DFT results

RhGa₃ (100) surface (P4₂/mnm), t_film = 6.5 Å / PBEsol / vacuum work function 4.4 eV
Ba₂Pd₆AlSb (112̄0) surface (R3̄m), t_film = 13.7 Å / r2SCAN+SOC (remark: doubtful: the cells may differ in a second way, such as a distortion that only some of them made, so their differences needn't come from the stated change) / vacuum work function 3.9 eV
YFeSi (100) surface (P4/nmm), t_film = 8.0 Å / BEEF-vdW / vacuum work function 3.8 eV
BaSrZnAl (112̄0) surface (R3m), t_film = 6.7 Å / PBEsol / vacuum work function 2.9 eV
U₂Cu₄As₅ (101) surface (I4/mmm), t_film = 3.9 Å / PBEsol+SOC (remark: doubtful) / vacuum work function 4.7 eV
ZrCoSi (010) surface (Pnma), t_film = 3.8 Å / r2SCAN+rVV10 / vacuum work function 4.2 eV
Ru₄Pt₃ (110) surface (I4/mmm), t_film = 9.5 Å / r²SCAN / vacuum work function 5.2 eV
Ni₂AuIn (100) surface (I4̄m2), t_film = 7.6 Å / PBEsol / vacuum work function 4.6 eV
Zr₈Au (100) surface (I4/mmm), t_film = 4.8 Å / PBEsol / vacuum work function 3.5 eV
CoNi₂Au₃Sn₆ (100) surface (C2/m), t_film = 6.3 Å / HSE06 / vacuum work function 4.6 eV
PtNi₈ (100) surface (I4/mmm), t_film = 11.2 Å / HSE06 (remark: doubtful: the cells may be in different spin or electronic states, so their differences needn't come from the stated change) / vacuum work function 4.3 eV
Au₃Ag₂In₂ (100) surface (C2/m), t_film = 9.2 Å / r²SCAN / vacuum work function 4.5 eV
GdPdSb (P63mc), (10-10) surface, 15.8 Å film / BEEF-vdW / vacuum work function 4.6 eV
NiAg2Cu4 (R3m), (11-20) surface, 6.6 Å film / PBEsol / vacuum work function 4.4 eV
Ni₄Au₃ (100) surface (I4/mmm), t_film = 5.5 Å / HSE06 (remark: doubtful) / vacuum work function 4.6 eV
Sc₃Zn₇Ga₂ (100) surface (C2/m), t_film = 12.7 Å / LDA / vacuum work function 3.5 eV